At the HSE06 level, the Mn_i defect in sapphire (alumina) (remark: a lower state may be missing; less sure for a partly filled d or f shell; the host's gap may be too narrow; this method missed its lab check) shows a charge-state transition level (1+/2-) referenced to the VBM of 7.45 eV and a charge-state transition level (1+/2-) under the CBM of 0.66 eV.